When gaseous InCpMe (name: (cyclopentadienyl)(methyl)indium) is calculated with binary-encounter-Bethe (BEB) theory on G0W0 levels//ωB97X-D3(BJ) (remark: this method missed its lab check), the peak total electron-impact ionisation cross-section is 20.8 Å².

We ran binary-encounter-Bethe (BEB) theory on G0W0 levels//ωB97X-D3(BJ) on gaseous Mg(SiH3)2 (name: bis(silyl)magnesium) (remark: this method missed its lab check) and found that its peak total electron-impact ionisation cross-section is 13.6 Å².

We ran binary-encounter-Bethe (BEB) theory on G0W0 levels//ωB97X-D3(BJ) on gaseous BMe2(OMe) (name: methoxydimethylborane) (remark: this method missed its lab check) and found that its peak total electron-impact ionisation cross-section is 13.0 Å².

When gaseous CuCl(NH2) (name: amidochlorocopper) is calculated with binary-encounter-Bethe (BEB) theory on G0W0 levels//ωB97X-D3(BJ) (remark: not checked against measurements), the peak total electron-impact ionisation cross-section is 9.26 Å² and the incident electron energy at maximum ionization cross section is 94 eV.

We ran binary-encounter-Bethe (BEB) theory on G0W0 levels//ωB97X-D3(BJ) on gaseous CHClI2 (name: chlorodiiodomethane) (remark: this method missed its lab check) and found that its peak total electron-impact ionisation cross-section is 16.6 Å².

We ran binary-encounter-Bethe (BEB) theory on G0W0 levels//ωB97X-D3(BJ) on gaseous NbCl2 (name: niobium dichloride) (remark: not checked against measurements) and found that its peak total electron-impact ionisation cross-section is 12.4 Å² and its incident electron energy at maximum ionization cross section is 66 eV.

When gaseous IrFCl (name: chlorofluoroiridium) is calculated with binary-encounter-Bethe (BEB) theory on G0W0 levels//ωB97X-D3(BJ) (remark: not checked against measurements), the peak total electron-impact ionisation cross-section is 10.0 Å² and the incident electron energy at maximum ionization cross section is 82 eV.

When gaseous AsH(CF3) (name: hydrido(trifluoromethyl)arsenic) is calculated with binary-encounter-Bethe (BEB) theory on G0W0 levels//ωB97X-D3(BJ) (remark: this method missed its lab check), the peak total electron-impact ionisation cross-section is 8.83 Å².

When gaseous SiH2(iBu) (name: dihydrido(isobutyl)silicon) is calculated with binary-encounter-Bethe (BEB) theory on Hartree-Fock orbitals with an ωB97M-V threshold (remark: this method missed its lab check), the peak total electron-impact ionisation cross-section is 14.8 Å².

We ran binary-encounter-Bethe (BEB) theory on G0W0 levels//ωB97X-D3(BJ) on gaseous PO2Cl (name: chlorodioxophosphorus) (remark: this method missed its lab check) and found that its peak total electron-impact ionisation cross-section is 8.38 Å².

We ran binary-encounter-Bethe (BEB) theory on G0W0 levels//ωB97X-D3(BJ) on gaseous Se(NMe2) (name: (dimethylamido)selenium) (remark: this method missed its lab check) and found that its peak total electron-impact ionisation cross-section is 13.1 Å².

When gaseous BeI (name: beryllium monoiodide) is calculated with binary-encounter-Bethe (BEB) theory on G0W0 levels//ωB97X-D3(BJ) (remark: this method missed its lab check), the peak total electron-impact ionisation cross-section is 7.92 Å².